| Formula | Symmetry | System | Functional | Remark | Result |
|---|---|---|---|---|---|
| H-capped silicon (100)-(2×1) surface, one H on each atom of the dimers | - | reaction Si-H* + MoOCl4 → Si-Cl* + MoHOCl3, 1.18 nm² supercell | r²SCAN+rVV10 | this method missed its lab check on barriers; an electron probably moves on adsorption | ΔE‡ (from the adsorbed state) 0.86 eV |
| glassy InGaZnO4 | - | O atom (bonded to 2 In and 1 Zn; 3.33 Å from the defect) at interstitial H (charge -1; as H on metal; nearest metals In at 1.7 Å, Ga at 2.4 Å, In at 2.6 Å, In at 3.1 Å and In at 3.2 Å) | HSE06 on r²SCAN geometries | such values missed their lab check; a learned potential made the glass; usually not the lowest form at this charge | ¹⁷O NMR quadrupolar coupling parameter C_Q 5.19 MHz |
| the reaction Al(C2H5)3(g) + 1/4 [CuCl]4(g) → Cu(s) + Al(C2H5)2Cl(g) + 1/2 C2H4(g) + 1/2 C2H6(g) | - | - | RPBE//rev-vdW-DF2 | this method missed its lab check, putting depositions too far uphill | ΔE_elec of reaction -1.12 eV; thermodynamic driving force as ΔG of reaction at 200 °C, each gas at 1 bar -1.56 eV; thermodynamic driving force as ΔG of reaction at 300 °C, each gas at 1 bar -1.65 eV; thermodynamic driving force as ΔG of reaction at 400 °C, each gas at 1 bar -1.74 eV |
| cyclo-CH2CHCHCHCHCH adsorption structure on Rh(111) | - | - | rev-vdW-DF2 | - | shortest adsorbate-to-substrate C–Rh bond distance 2.12 Å; largest C-C bond length inside the adsorbate 1.51 Å |
| Re_Ta substitutional defect in amorphous Ru50Ta50 | - | mean of the per-site values | PBEsol on r²SCAN geometries | not checked against measurements; a learned potential made the glass; only 2 sites gave a value; sites were chosen for an easy hop of the host's atom | vacancy exchange barrier with a neighboring Ta vacancy 1.67 eV |
| AlN | P63mc | wurtzite structure, in tension along [0001], other stresses relaxed | RPBE | - | σ_true (tension, ε = 1%) 3.15 GPa; σ_true (tension, ε = 2.5%) 7.99 GPa; σ_true (tension, ε = 5%) 16.0 GPa; σ_true (tension, ε = 7.5%) 23.4 GPa; σ_true (tension, ε = 10%) 29.7 GPa; σ_true (tension, ε = 12.5%) 34.0 GPa |
| a-In-Ga-O (cation ratio In:Ga = 1:2) | - | O atom (bonded to 2 In and 1 Ga; 3.93 Å from the defect) at an O vacancy (charge 0; the missing O was bonded to 2 In and 2 Ga; nearest metals Ga at 1.8 Å, In at 1.8 Å, Ga at 2.2 Å, In at 2.8 Å and Ga at 3.5 Å) | HSE06 on r²SCAN geometries | such values missed their lab check; a learned potential made the glass; includes a lasting rearrangement of the glass | ¹⁷O NMR quadrupolar coupling parameter C_Q 6.29 MHz |
| the reaction AlI3* + CoCl2* → AlClI3* + CoCl* on Al/Co-terminated CoAl(110) | - | - | r²SCAN+rVV10//rev-vdW-DF2 | this method puts whole depositions too far uphill; an adsorbate has partly split; the energy of spin polarization is rev-vdW-DF2's; the program warned about an electronic state; the slab's lower magnetic state isn't used | reaction energy for separately adsorbed reactants and products 0.73 eV |
| YAl3N4 | No. 8 | point defect Cu_Y, atomically ordered alloy | DD-RSH-CAM | this method missed its lab check on levels | emission linewidth at room temperature for electron capture by the 0 charge state 0.57 eV |
| non-crystalline In–Ga–Zn oxide with [In]:[Ga]:[Zn] = 1:3:6 | - | O atom (neighbours Ga at 1.85 Å (which has 3 O), Zn at 1.99 Å (4 O), In at 2.17 Å (5 O); 2.41 Å from the defect) at an O vacancy (charge 0; the missing O was bonded to 1 In, 2 Ga and 1 Zn; nearest metals Ga at 1.7 Å, Ga at 1.7 Å, Zn at 1.8 Å, In at 2.7 Å and Ga at 3.2 Å) | LAK ΔSCF on r²SCAN geometries | not checked against measurements; a learned potential made the glass | O 1s core-level binding energy shift relative to the O average in the defect-free film -0.03 eV |
| the gas-phase dissociation AsH2(NMe2)⁻ → AsH(NMe2) + H⁻ | - | - | ωB97M-V//ωB97X-D3(BJ) | not checked against measurements; the ion is at best metastable | fragmentation energy at 0 K 1.32 eV |
| RuAl(110) (clean surface) | - | C atom (bonded to O and S, and to 2 Ru of the surface) of intact adsorbed COS, adsorbed at a surface density of 1.00 × 10¹⁴ per cm² | PBEsol ΔSCF on r²SCAN+rVV10 geometries | its lab check passed, but had no case like this; at best metastable, as a reacted form is lower | C 1s binding energy (referenced to the Fermi level, calibrated to one measured line) 285.59 eV |
| the gas-phase dissociation GeMeI2 → GeI2 + CH3 | - | - | CCSD(T)//ωB97X-D3(BJ) | not checked against measurements | bond dissociation energy at 0 K 1.42 eV |
| AlAs | - | point defect Ge_Al | DFT-HSE06 | this method missed its lab check on levels | full width at half maximum of the emission band at room temperature for hole capture at charge 0 0.28 eV |
| wurtzite AlN with Lu on 16.7% of the cation sites | - | stress-free, one quasi-random Al40Lu8N48 cell | DFT (LDA) | not checked against measurements | lattice constant a 3.189 Å; cell parameter c 5.005 Å |
| splitting of surface-bound C2H4 into 2 surface-bound CH2 fragments on silicon-terminated CoSi2(111) | - | - | optB88-vdW//rev-vdW-DF2 | not checked against measurements | reaction energy for separately adsorbed reactants and products -0.08 eV |